{"compound": "Hf2GeN", "space_group": "P63/mmc, hexagonal", "method": "r2SCAN+SOC", "ΔHf [eV atom⁻¹]": -1.18}